DFT results

Compound & Space group & Case & Method & Result \\
\hline
cesium thallium vanadium fluoride Cs2TlVF6 & - & (110) slab, t ≈ 13 Å, outermost F atoms replaced with H & GGA-PBEsol & height between the outermost atoms 11.79 Å; distance from a replaced site to the nearest atom of the rest of the film 1.729 Å \\
zirconium iodide ZrI2 & - & neutral vacancy on the Zr sublattice (V_Zr) in a sheet, 36 atoms/cell & GGA-PBEsol & height between the outermost atoms 4.414 Å; mean outward shift of the defect site's first shell of neighbours -0.024 Å; largest shift of a host atom 0.457 Å \\
Sb2SSeTe & - & neutral Se on the S site (Se_S) (site 2 of 2) in a sheet, 20 atoms/cell & GGA-PBEsol & height between the outermost atoms 7.008 Å; mean outward shift of the defect site's first shell of neighbours 0.057 Å; largest shift of a host atom 0.101 Å \\
Pt3Se4Te2 & - & neutral vacancy on the Te sublattice (V_Te) (site 2 of 2) in a sheet, 27 atoms/cell & r²SCAN & height between the outermost atoms 2.890 Å; mean outward shift of the defect site's first shell of neighbours -0.016 Å; largest shift of a host atom 0.097 Å \\
TiSnS3Se & - & neutral S vacancy (site 2 of 3) in a sheet, 36-atom cell & r²SCAN & height between the outermost atoms 3.129 Å; mean outward shift of the defect site's first shell of neighbours 0.394 Å; largest shift of a host atom 0.429 Å \\
ZrCl & - & neutral Zr vacancy in a sheet, 36-atom cell & r²SCAN & height between the outermost atoms 6.205 Å; mean outward shift of the defect site's first shell of neighbours -0.056 Å; largest shift of a host atom 0.137 Å \\
W2Mo3S2Se8 & - & Ta substituting for W (Ta_W) (next to 6 Se) in a sheet, x_Ta = 16.7% & r²SCAN & height between the outermost atoms 3.531 Å; mean distance from the doped site to its 6 nearest neighbours 2.570 Å; change in area per atom 0.429 % \\
Hf4TiSSe9 & - & neutral Hf vacancy (site 1 of 4) in a sheet, 30-atom cell & r²SCAN & height between the outermost atoms 3.598 Å \\
ThNI & - & Br substituting for I (Br_I) in a sheet, x_Br = 12.5% & HSE & height between the outermost atoms 6.298 Å; mean distance from the doped site to its 13 nearest neighbours 3.686 Å; change in area per atom -0.463 % \\
Sc2Bi2Sb2Te9 & - & neutral vacancy on the Te sublattice (V_Te) (site 3 of 9) in a sheet, 30 atoms/cell & r²SCAN & height between the outermost atoms 7.637 Å; mean outward shift of the defect site's first shell of neighbours -0.053 Å; largest shift of a host atom 0.210 Å \\
HRhS2 & Pmn21 & 2D form, 2-layer & HSE06+D3 & height between the outermost atoms 13.96 Å; mean spacing of the layers 7.859 Å \\
calcium manganese bromide Ca2MnBr6 & - & neutral Mn on the Ca site (Mn_Ca) in a sheet, 27 atoms/cell & r²SCAN & height between the outermost atoms 3.171 Å; mean outward shift of the defect site's first shell of neighbours -0.164 Å; largest shift of a host atom 0.179 Å \\